At the SevenNet-0 (machine-learned potential) level, hexagonal TaMoRh$_6$ in P$\bar{6}$m2 (remark: without LO-TO splitting) shows a highest zone-center phonon of 192 cm⁻¹.